Simulation summary

a free-standing (001) film of 7 cation layers cut from monoclinic (P21/c) Hf0.5Zr0.5O2, Hf and Zr in alternate planes, bare by r2SCAN+rVV10 (remark: not checked against measurements) -> ⟨d_bond⟩ in cation layer 1 from the higher-E_vac face 2.061 Å, ⟨d_bond⟩ in cation layer 2 from the higher-E_vac face 2.124 Å, ⟨d_bond⟩ in cation layer 3 from the higher-E_vac face 2.131 Å, ⟨d_bond⟩ in cation layer 4 from the higher-E_vac face 2.132 Å, ⟨d_bond⟩ in cation layer 5 from the higher-E_vac face 2.130 Å, ⟨d_bond⟩ in cation layer 6 from the higher-E_vac face 2.122 Å
a free-standing (001) film of 8 cation layers cut from tetragonal (P42/nmc) ZrO2, indexed on a 3.6 × 3.6 × 5.2 Å cell, in-plane lattice relaxed, with areas as cut, bare by r2SCAN+rVV10 (remark: not checked against measurements; the film left that phase as it relaxed, and what it became depends on the search) -> mean metal–ligand bond distance ⟨d⟩ in metal layer 1 numbered from the surface and averaged over the two faces 2.074 Å, mean metal–ligand bond distance ⟨d⟩ in metal layer 2 numbered from the surface and averaged over the two faces 2.126 Å, mean metal–ligand bond distance ⟨d⟩ in metal layer 3 numbered from the surface and averaged over the two faces 2.141 Å, mean metal–ligand bond distance ⟨d⟩ in metal layer 4 numbered from the surface and averaged over the two faces 2.140 Å
free-standing HfO2 slab (parent phase: monoclinic P21/c, orientation: (110), cation layers: 8), each face losing 2 O per 38 Å² and gaining 2 F for every O lost by r2SCAN+rVV10 (remark: not checked against measurements) -> mean metal–ligand bond distance ⟨d⟩ in metal layer 1 numbered from the surface and averaged over the two faces 2.046 Å, mean metal–ligand bond distance ⟨d⟩ in metal layer 2 numbered from the surface and averaged over the two faces 2.116 Å, mean metal–ligand bond distance ⟨d⟩ in metal layer 3 numbered from the surface and averaged over the two faces 2.128 Å, mean metal–ligand bond distance ⟨d⟩ in metal layer 4 numbered from the surface and averaged over the two faces 2.127 Å